First-principles data

Formula	Space group	Case	Method	Remark	Result	experiment
ordered Cs2N3Br0.5Cl0.5	Cmmm, #65	-	HSE06	-	volume per atom 27.9 Å3/atom	-
Ga2CdSiAs4	I-42m, #121	-	WC	-	theoretical E_gap 0.30 eV	-
RhSr2BaO5	Immm, #71	-	HSEsol	-	largest single-site spin moment (m_max) 0.579 μB	-
CaSb2F12	C2, #5	-	HSE06+D3(BJ)	-	theoretical E_gap 7.28 eV	-
SnSrF6	P312, #149	Ta_Sn center, 1 in every 6 substituted	r2SCAN	-	theoretical largest spacing between adjacent energy levels near the Fermi level 6.460 eV; theoretical HOMO-LUMO gap 0.186 eV	-
VTiZrSe6	Cm, #8	-	HSE06+D3(BJ)	-	ΔEf -1.18 eV/atom	-
NiTi6As2	-	film, in (10-10) orientation,, thickness: approx. 12 Å, indexing: ordered cell, substitution: Nb for outermost Ti	r2SCAN	-	vacuum work function 4.26 eV	-
Co3Ta	I4/mmm, #139	(100) surface plane, 3.6-Å-thick slab	HISS	doubtful	vacuum work function 4.04 eV	-
ordered Sr2Al2.5Ga0.5	Amm2, #38	-	BLYP	-	density of states within about 0.4 eV of the Fermi energy 0.656 states/eV per atom	-
ZrPd5As	P4/mmm	-	r2SCAN	-	unit-cell edge length a 4.031 angstrom; cell parameter along the c axis 7.043 angstrom	-
GaZn2Ir3	Cmmm, #65	(010) surface plane, 6.4-Å-thick slab	r2SCAN	-	density of states within about 0.2 eV of the Fermi energy 0.637 states/eV per atom	-
TaIr	Pmma	Pt substituting for Ir (site 2 of 2), 1 in 12	r2SCAN	-	unit-cell edge length a 13.78 angstrom; unit-cell parameter b 2.856 angstrom; cell parameter along the c axis 4.839 angstrom; average nearest-neighbor distance at the 12-coordinate dopant site 2.827 angstrom; volumetric strain based on volume per atom 0.088 %	-
CoVSi	Pnma, #62	(001) surface plane, 6.8-Å-thick slab	PBEsol	-	vacuum work function 4.52 eV	-
IrB3	P63/mmc, #194	C_B center (6-fold site), 1 in every 54 substituted	HSE12	-	density of states within about 0.4 eV of the Fermi energy 0.278 states/eV per atom	-
K2B2S7	P-1, #2	V_K^{0} center, 44-atom host supercell, chemical potentials taken from the elemental phases	r²SCAN+rVV10	-	E_f 4.06 eV	-
SnTiPbBaO6	Pmmm, #47	-	PBEsol	-	CBM effective mass 0.39 m_e	-
ScBN2	P3m1, #156	(11-20) surface plane, 4.6-Å-thick slab	LDA	-	theoretical E_gap 1.27 eV	-
Ni5Pd2Co2	C2/m, #12	-	PBEsol	-	volume per atom 11.4 Å3/atom	-
Pd14MgSb	P4/mmm, #123	Pt_Pd center (site 1 of 5), 1 in every 28 substituted	PBEsol	-	density of states within about 0.4 eV of the Fermi energy 1.170 states/eV per atom	-
Bi3La7N2	Cmmm, #65	-	HSE06	-	density of states within about 0.4 eV of the Fermi energy 0.637 states/eV per atom	-
Li8AuCu	I41/a, #88	-	r2SCAN	-	density of states within about 0.4 eV of the Fermi energy 0.342 states/eV per atom; energy of mixing ΔE_mix (reference states: AuLi4 and CuLi4, both in space group I4/m) 0.616 meV atom⁻¹	-
RhLiNa2H6	Fm-3m, #225	-	LAK	-	theoretical E_gap 3.68 eV	-
HgFeO	C2/m, #12	-	HSE06	doubtful: it includes the strain energy of another functional's geometry	ΔEf -0.59 eV/atom	-
Ga4CuAg	P4/mmm, #123	(101) surface plane, 10.2-Å-thick slab	HSE06	-	density of states within about 0.2 eV of the Fermi energy 0.292 states/eV per atom	-
GaIn2P2As	I-4m2, #119	(100) surface plane, 6.1-Å-thick slab	MVS	-	ionization energy 5.49 eV	-
Ti5NbO12	C2/m, #12	V_O^{0} center (site 4 of 5), 36-atom host supercell, chemical potentials taken from the elemental phases	MACE-MPA-0 (machine-learned potential)	-	E_f 5.07 eV	-
ordered AlSiTe0.5Se0.5	P2/m, #10	-	r²SCAN+rVV10	-	directionally averaged hole effective mass (harmonic mean) 0.391 m_e; G_Hill 21.00 GPa; Young's modulus (Voigt–Reuss–Hill average) 52.60 GPa; energy of mixing ΔE_mix (reference states: AlSiTe and AlSiSe, both in space group R-3m) 1.931 meV atom⁻¹; ν (Hill average) 0.253	-
NiHfP	P63/mmc, #194	(11-20) surface plane, 3.7-Å-thick slab	r2SCAN	-	γ_surf 2.14 J/m2	-
gupeiite (Fe3Si)	-	-	r2SCAN	-	density of states within about 0.4 eV of the Fermi energy 0.751 states/eV per atom; electron spin polarization in an energy window around EF -44.05 %; largest single-site spin moment (m_max) 2.610 μB	ordered moment = 2.15 μB (Cu2MnAl type, for Fe, Fe II site)
GaSb	I-4m2, #119	(100) surface plane, 10.9-Å-thick slab	HSE06	-	theoretical E_gap 0.00 eV	bulk GaSb (zinc blende, F-43m): band gap = 0.73 eV (300 K, direct)
Sc6Ag5Sn	-	(001) film, about 7 Å thick ({110} on the underlying cubic axes), with Cu for the outermost Ag	WC	doubtful	vacuum work function 2.75 eV	-
Ga5Mn2	P4/mbm, #127	(100) surface plane, 13.0-Å-thick slab	BEEF-vdW	-	density of states within about 0.2 eV of the Fermi energy 0.457 states/eV per atom; electron spin polarization in an energy window around EF -12.74 %; largest single-site spin moment (m_max) 3.120 μB	-